HSE06 run on Zr6SiI12 in R-3 finished: calculated energy band gap = 0.3 eV
r2SCAN run on MnFePt2 in I4/mmm finished: maximum on-site magnetic moment = 3.97 μB, magnetization = 0.11 T, unsigned degree of spin polarisation at EF = 28 %, energy by which FM order is favored over the best competing order = -138.3 meV per magnetic atom